First-principles data

r2SCAN+rVV10 predicts that the (101) facet of chalcopyrite silver gallium ditelluride has a surface energy of 0.4 J/m². r2SCAN meta-GGA predicts that Cr3Ga [Fm-3m] has a net magnetic moment of 0.7 μB per atom. r2SCAN meta-GGA gives La6BiS7 [No. 146] a formation energy of -2.3 eV per atom. HSE06 hybrid DFT gives ordered Tl2Hg0.5Zn2.5Te4 [No. 5] a calculated band gap of 1.7 eV. r2SCAN meta-GGA predicts that Hf4ZrAl3C7 [P3m1] has a volume of 12 Å³ per atom. DFT (PBEsol) predicts that ZrTaC2 [No. 166] has a net magnetic moment of 0.0 μB per atom. r2SCAN with the coupling to phonons predicts that Ti2NbWC4 [No. 10] has a Sommerfeld coefficient γ in r2SCAN of 12.40 mJ/(mol K²). r2SCAN meta-GGA predicts that magnesium hafnate [No. 161] has a volume of 11 Å³ per atom. r2SCAN+rVV10 gives Y4CoAl3W4O24 [No. 1] a density of 6.83 g/cm³, an energy above competing phases of -13 meV/atom and a cohesive energy of 6.79 eV/atom. HSE06 hybrid DFT gives LiAlW4Si7N16 [R-3m] a calculated band gap of 2.8 eV. r2SCAN+U predicts that Cu3AuO2 [No. 166] has a shear modulus of 5 GPa and a Young's modulus of 16 GPa. HSE06 hybrid DFT predicts that Na3Li3Lu4O9 [No. 160] has an electronic permittivity of 3.20, a lowest optical vibration at Γ of 19 cm⁻¹ and a highest vibration at Γ, with the longitudinal shift of 854 cm⁻¹.